Calculated properties

Calculations on Si: silicon with 1 C and 2 Si added, structure 459b18 with PBEsol yield a total energy change from the initial state of 0.90 eV.